Compound, Symmetry, Method, Result
Mn4Nb2O9, P-3c1, r²SCAN+U, Mn phonon band center 186 cm-1; Nb phonon band center 247 cm-1; O phonon band center 413 cm-1
CrNbO4, I4_1md, r²SCAN+U, Cr phonon band center 304 cm-1; Nb phonon band center 230 cm-1; O phonon band center 456 cm-1
LaMoO4F, C2/m, r2SCAN, La phonon band center 134 cm-1; Mo phonon band center 300 cm-1; O phonon band center 412 cm-1; F phonon band center 231 cm-1
CaMg2Ga2N4, Cm, r2SCAN, Ca phonon band center 186 cm-1; Mg phonon band center 344 cm-1; Ga phonon band center 231 cm-1; N phonon band center 498 cm-1
antifluorite Na2S, Fm-3m, r2SCAN, Na phonon band center 169 cm-1; S phonon band center 187 cm-1
CeRu4As12, Im-3, r2SCAN, "phonon band center 188 cm-1; ΘD from the first moment of the phonon DOS 362 K; largest phonon band gap 0 cm-1; zero-point vibrational energy 35.1 meV per atom; constant-volume specific heat (Cv, 298 K) 0.273 kJ/(kg K)"
CoB2O4, C2/c, r²SCAN+U, Co phonon band center 200 cm-1; B phonon band center 836 cm-1; O phonon band center 587 cm-1
CuAuIn2Te4, I-4, r²SCAN+rVV10, Cu phonon band center 123 cm-1; Au phonon band center 53 cm-1; In phonon band center 114 cm-1; Te phonon band center 115 cm-1
Ba2LuBiO6, R-3, r2SCAN, Ba phonon band center 96 cm-1; Lu phonon band center 144 cm-1; Bi phonon band center 171 cm-1; O phonon band center 351 cm-1
Y2Cl3, C2/m, r²SCAN+rVV10, Y phonon band center 145 cm-1; Cl phonon band center 182 cm-1
TlPrTe2, R-3m, r²SCAN+rVV10, Tl phonon band center 43 cm-1; Pr phonon band center 98 cm-1; Te phonon band center 91 cm-1
Sr3InCrO6, R-3c, r²SCAN+U, Sr phonon band center 148 cm-1; In phonon band center 172 cm-1; Cr phonon band center 324 cm-1; O phonon band center 384 cm-1
C10H8O6Zn, C2/c, r²SCAN+rVV10, Zn phonon band center 171 cm-1; H phonon band center 1669 cm-1; C phonon band center 876 cm-1; O phonon band center 540 cm-1
Co2TeO3, C2/c, r²SCAN+U, Co phonon band center 191 cm-1; Te phonon band center 133 cm-1; O phonon band center 412 cm-1
CuFeO(PO4), Pnma, r²SCAN+U, Cu phonon band center 203 cm-1; Fe phonon band center 247 cm-1; P phonon band center 641 cm-1; O phonon band center 499 cm-1
SrCaAg2As2, P-3m1, r2SCAN, Sr phonon band center 104 cm-1; Ca phonon band center 149 cm-1; Ag phonon band center 95 cm-1; As phonon band center 136 cm-1
BaRh(PO4)2, C2/m, r2SCAN, Ba phonon band center 86 cm-1; Rh phonon band center 274 cm-1; P phonon band center 601 cm-1; O phonon band center 500 cm-1
ScRhTe, F-43m, r2SCAN, Sc phonon band center 216 cm-1; Rh phonon band center 140 cm-1; Te phonon band center 140 cm-1
Ti2Pt2GaSb, I-42d, r2SCAN, Ti phonon band center 240 cm-1; Pt phonon band center 123 cm-1; Ga phonon band center 171 cm-1; Sb phonon band center 158 cm-1
Ra2ScO3F, I4mm, r2SCAN, Ra phonon band center 82 cm-1; Sc phonon band center 294 cm-1; O phonon band center 339 cm-1; F phonon band center 191 cm-1
ordered SrTe0.8Se0.2, I4/mmm, r²SCAN+rVV10, Sr phonon band center 108 cm-1; Te phonon band center 93 cm-1; Se phonon band center 102 cm-1
Mg3CdTe4, P-4m2, r²SCAN+rVV10, Mg phonon band center 227 cm-1; Cd phonon band center 95 cm-1; Te phonon band center 97 cm-1
Na2Ba2UO2S4, P-1, r2SCAN, Na phonon band center 148 cm-1; Ba phonon band center 90 cm-1; U phonon band center 140 cm-1; O phonon band center 389 cm-1; S phonon band center 194 cm-1
mawsonite (Cu6Fe2SnS8), -, r2SCAN, "phonon band center 201 cm-1; ΘD from the first moment of the phonon DOS 386 K; largest phonon band gap 18 cm-1; zero-point vibrational energy 37.4 meV per atom; constant-volume specific heat (Cv, 298 K) 0.444 kJ/(kg K)"
ZnSO4·H2O, C2/c, r2SCAN, Zn phonon band center 165 cm-1; H phonon band center 1696 cm-1; S phonon band center 688 cm-1; O phonon band center 501 cm-1
K2BaCr2O8, R-3m, r2SCAN, K phonon band center 125 cm-1; Ba phonon band center 81 cm-1; Cr phonon band center 449 cm-1; O phonon band center 423 cm-1
delafossite AgRhO2, -, r2SCAN, Ag phonon band center 117 cm-1; Rh phonon band center 262 cm-1; O phonon band center 504 cm-1
Gd7CoI12, P1, r²SCAN+rVV10, Gd phonon band center 97 cm-1; Co phonon band center 210 cm-1; I phonon band center 78 cm-1
VFeRuAl, F-43m, r2SCAN, V phonon band center 253 cm-1; Fe phonon band center 241 cm-1; Ru phonon band center 211 cm-1; Al phonon band center 345 cm-1
Li2UBr6, C2/m, r²SCAN+U, Li phonon band center 198 cm-1; U phonon band center 98 cm-1; Br phonon band center 91 cm-1
GaSi23, Pm-3n, r2SCAN, Ga phonon band center 22 cm-1; Si phonon band center 319 cm-1
Mg2Ga2Se4S, P-3m1, r²SCAN+rVV10, Mg phonon band center 227 cm-1; Ga phonon band center 177 cm-1; Se phonon band center 150 cm-1; S phonon band center 203 cm-1